crystal; symmetry; method; result
C5H8ClNO3; P212121, no. 19; DFT-HSE06; calculated band gap E_g 6.0 eV
ZnGe14Si17; Pm, no. 6; DFT-r2SCAN; V/N 21 Å³ per atom
Y3Al4Sn2; C2/m, no. 12; DFT-r2SCAN; "per-atom electron population of the occupied Sn(5p) states 3.0; occupied Sn 5p band centre relative to E_F -3.25 eV"
Zr2CuGe4; Cmcm; DFT-r2SCAN; "mean Bader charge on zirconium atoms 1.50 e; mean Bader charge on copper atoms -0.17 e; mean Bader charge on germanium atoms -0.71 e"
HfZrMnCo; F-43m, no. 216; DFT-r2SCAN; heat of formation -0.1 eV per atom
Ti2Ni21B6; Fm-3m, no. 225; DFT-r2SCAN; B_0 249 GPa
Ru3AlGe2; Cmmm, no. 65; DFT-r2SCAN; "magnitude of e²qQ/h at the Ge site 6.55 MHz; max. NQR freq. (Ge) 1.09 MHz"
Ca3La2Ru2; C2/m, no. 12; DFT-r2SCAN; "mean Bader charge on calcium atoms 1.07 e; mean Bader charge on lanthanum atoms 0.63 e; mean Bader charge on ruthenium atoms -2.25 e"
Cu3Mo2O9; P-1, no. 2; DFT-r2SCAN; "shear modulus 25.2 GPa; Young's modulus 64.5 GPa; negative ratio of transverse to axial strain 0.28; volumetric mass density 4.65 g/cm3; incompressibility K 37.2 GPa; universal elastic anisotropy (A_U) 3.2"
IrCu2Zn; I-4m2, no. 119; DFT-r2SCAN; "volume-normalised absorption cross-section of a small spherical particle in water over 400–700 nm 16 μm²/μm³; volume-normalised absorption cross-section of a small spherical particle in water over 700–1350 nm 5.0 μm²/μm³"
Sc2Nb3C4; C2/m; DFT-r2SCAN; V/N 13 Å³ per atom
CrSnSe3; R-3, no. 148; r²SCAN+rVV10; heat of formation -0.5 eV per atom